{"compound": "0°-aligned MgBr2-on-GaSe heterobilayer in the AbbA CaB registry", "system": "stacking notation starts at the bottom, capitals mark anions, common in-plane lattice imposed on the layers", "method": "rev-vdW-DF2 with spin-orbit coupling", "remark": "not checked against measurements", "valence band maximum with respect to the top-side vacuum level, at 0.21 of the Γ→K distance [eV]": -5.798, "projected weight of the highest-energy valence band state on layer 1 from the bottom [%]": 96, "projected weight of the highest-energy valence band state on layer 2 from the bottom [%]": 4, "E_CBM(Γ) − E_vac (top side) [eV]": -4.064, "CBM weight on layer 1 from the bottom [%]": 97, "CBM weight on layer 2 from the bottom [%]": 3}